DFT results

formula, space group, case, method, result
Zr2Te, Cmcm, -1.5% biaxial strain in the (010) plane, r²SCAN+SOC, DOS near E_F (about ±0.2 eV) 0.566 states/eV per atom
Mo3Pt3Co2, Pmm2, -, r2SCAN, DOS near E_F (about ±0.2 eV) 0.772 states/eV per atom; spin polarization ratio near the Fermi energy -20.43 %; highest spin moment of any atom 1.822 μ_B